{"compound": "Co₂Ni", "space_group": "I4/mmm, No. 139", "system": "(100) surface plane, 6.1 Å film", "method": "DFT-LDA", "magnetic moment [μB per atom]": 1.35}
{"compound": "UAsS", "space_group": "P4/nmm, No. 129", "system": "(100) surface plane, 3.8 Å film", "method": "DFT-LDA", "magnetic moment [μB per atom]": 0.33}
{"compound": "Mn₂As", "space_group": "F4̄3m, No. 216", "system": "(110) surface plane, 3.9 Å film", "method": "DFT-LDA", "remark": "doubtful", "magnetic moment [μB per atom]": 0.33}
{"compound": "Cs₂MoOBr₅", "space_group": "I4mm, No. 107", "system": "(100) surface plane, 15.0 Å film", "method": "r2SCAN+D3(BJ)", "magnetic moment [μB per atom]": 0.11}
{"compound": "CeBr₃", "space_group": "P6₃/m, No. 176", "method": "HISS", "magnetic moment [μB per atom]": 0.25}
{"compound": "MnNiS₄", "space_group": "C2/m, No. 12", "method": "r2SCAN meta-GGA", "magnetic moment [μB per atom]": 0.47}
{"compound": "FeCo₃Ga₄", "space_group": "P4/mmm, No. 123", "method": "BEEF-vdW", "magnetic moment [μB per atom]": 0.23}
{"compound": "RuCo₂Ni₃Al₆", "space_group": "Pmm2, No. 25", "method": "DFT (PBEsol)", "magnetic moment [μB per atom]": 0.05}
{"compound": "MnCo4Pd", "space_group": "P2/m", "system": "(110) surface, 8.9 Å film", "method": "r2SCAN meta-GGA", "magnetic moment [μB per atom]": 1.98}
{"compound": "CuTa₂O₆", "space_group": "P1̄, No. 2", "method": "HSEsol", "remark": "not the ground state", "magnetic moment [μB per atom]": 0.11}
{"compound": "Mn₂NiAl₃", "space_group": "P4/mmm, No. 123", "system": "(101) surface plane, 8.0 Å film", "method": "r2SCAN meta-GGA", "magnetic moment [μB per atom]": 1.06}
{"compound": "W2Mo2Co", "space_group": "P1", "method": "DFT (PBEsol)", "magnetic moment [μB per atom]": 0.32}